DFT results

Calculations on the reaction RhF6* → RhF5* + F* on Rh(111) precovered with 23.8 B per nm² (1.01 nm² cell) with rev-vdW-DF2 (remark: this method missed its lab check on clean surfaces' barriers; the layer has a lower arrangement that the search missed; the surface itself rearranges; counts from the reactant's rearranged layer) yield a transition-state energy referenced to the vapour-phase reactant of -7.23 eV.